Calculated properties

AlB2-type calcium disilicide, pressure: 2.5 GPa / DFT-r2SCAN / unit cell dimension a: 4.005 Å / lattice parameter c: 4.232 Å / volumetric mass density: 2.719 g/cc / average nearest-neighbor distance: 2.586 Å / d_min(Si–first shell): 2.312 Å / distance from Si to its farthest first-shell neighbor: 2.312 Å; vs measured: CaSi2 (R-3m) at ambient pressure: density 2.5 g/cm³ (298 K)
CaAl₂B₂O₇ (space group R32, No. 155), pressure: 2 GPa / DFT-r2SCAN / unit cell dimension a: 4.775 Å / lattice parameter c: 23.43 Å / volumetric mass density: 2.451 g/cc / average nearest-neighbor distance: 1.527 Å / d_min(Ca–first shell): 2.365 Å / distance from Ca to its farthest first-shell neighbor: 2.365 Å